Calculated properties

Within hybrid DFT (HSE06), tetragonal Rb5AuO2Te (space group P4/mmm, No. 123) is found to have a computed minimum direct band gap of 2.441 eV.

triclinic In4AlBi2Sb3 (space group P1, No. 1) was studied in DFT-PBEsol, where its volume equals 35 Å3/atom.

rhombohedral CuZn5 (space group R32, No. 155) was studied in N12, where its volume equals 14 Å3/atom.

SrGeSb2O8 (space group C2/m) was studied in CAM-B3LYP, where its volume equals 15 Å3/atom.

Within evGW0@r²SCAN, monoclinic Mg3VO4 (space group P2/c, No. 13) (-3.6% (100) biaxial strain) is found to have a computed minimum direct band gap of 3.765 eV.

Within DFT (r2SCAN), tetragonal B2AsSb (space group P-4m2, No. 115) (applied [100]–[001] shear of +3%) (remark: without LO-TO splitting) is found to have a highest optical phonon frequency at Γ of 683 cm⁻¹.

Within hybrid DFT (HSE06), orthorhombic Sr2MnO3 (space group Immm, No. 71) (cell parameters taken from Sr2CuO3) is found to have a computed band-gap energy of 0.0 eV.

cubic NaCaHgSb (space group F-43m, No. 216) was studied in DFT-PBEsol (remark: without LO-TO splitting), where its highest optical phonon frequency at Γ equals 166 cm⁻¹.

tetragonal BaMgZnGa2 (space group I-4m2, No. 119) (ε = +2% along [110], all other strain components zero) was studied in r²SCAN+D3(BJ), where its average DOS within approximately ±0.2 eV of the Fermi level equals 0.416 states/eV per atom, its strain energy equals 2.524 meV atom⁻¹ and its uniaxial normal stress (compression negative) equals 1.685 GPa.

tetragonal RhAl5 (space group I4/mcm, No. 140) was studied in HSEsol, where its computed band-gap energy equals 0.0 eV.

Within DFT-PBEsol, monoclinic VTaNbC3 (space group C2, No. 5) is found to have a lattice parameter a of 5.338 Å, a b-axis lattice constant of 9.222 Å, a c lattice constant of 3.078 Å, a mass density of 9.674 g/cm^3, an average nearest-neighbour interatomic distance of 2.151 Å and a mean separation ⟨d⟩ between tantalum and its 6 closest neighbors of 2.186 Å.

Within vdW-DF-cx, rhombohedral Ir4Cu3 (space group R3, No. 146) (remark: doubtful: it includes the strain energy of another functional's geometry) is found to have a ΔE_f of 0.1 eV per atom.

trigonal YCuSe2 (space group P3m1, No. 156) was studied in hybrid DFT (HSE06), where its computed minimum direct band gap equals 2.546 eV.

MgIr2Ga (space group P4/mmm) (-0.75% biaxial strain in the (100) plane) was studied in DFT-PBEsol, where its volume equals 14 Å3/atom.

Within r²SCAN+D3(BJ)+SOC, rhombohedral Zr2NbMoC3 (space group R3m, No. 160) (cell parameters taken from Ta2NbMoC3) is found to have an average DOS within approximately ±0.2 eV of the Fermi level of 0.400 states/eV per atom.

Ag2Ga2SeSTe2 (space group C2) was studied in DFT (r2SCAN), where its volume equals 27 Å3/atom.